bcc Mo Σ13 (431)[-111] symmetric tilt grain boundary containing Ag, one impurity atom per 1.01 nm²
functional: RPBE
remark: the same calculation in r2SCAN missed its lab check
segregation energy from a substitutional site in bulk Mo (negative if bound) (most stable site): -0.73 eV